Calculated properties

Calculations on Ni2PdPtMn2 (space group P4/mmm) (2 GPa) with LDA yield a density of states within about 0.2 eV of the Fermi level of 1.364 states/eV per atom, a spin polarisation near the Fermi level of 10.94 %, a largest spin moment on one atom of 3.151 μB and an orbital moment of the most magnetic element of 0.014 μB.

With HSE06, we obtain for Pb4SSeTe2 (space group I4/mmm) a volume of 31.4 Å³/atom.

With PET-MAD-S 1.6+D3(BJ) (machine-learned potential), we obtain for ZnN6 (space group C2) (biaxial ε∥ = -1%, (001) plane) an energy relative to the unstrained cell of 0.476 meV/atom and a mean in-plane stress, positive in tension of -0.516 GPa.

With PET-OMAD-S (machine-learned potential), we obtain for TeS (space group P1) (0.5 GPa) a volume of 25.5 Å³/atom.

With PBEsol, we obtain for Ag6SrSi2 (space group P4/mmm) a bulk modulus of 96 GPa.

Calculations on Bi2MgO4 (space group C2/m) with HSE06 (remark: doubtful) yield a mean electron effective mass of 0.62 m_e.

With HSE06, we obtain for IrBaO2 (space group Cmcm) (biaxial ε∥ = +2%, (010) plane) a density of states within about 0.2 eV of the Fermi level of 0.370 states/eV per atom, an energy relative to the unstrained cell of 7.065 meV/atom and a mean in-plane stress, positive in tension of 3.138 GPa.

With SCAN, we obtain for a two-dimensional crystal of Ga2InTeSe2 (uniaxially strained in-plane by +3%, normal to a shortest lattice vector, remaining dimensions unchanged) (remark: doubtful) an electron affinity of 4.12 eV.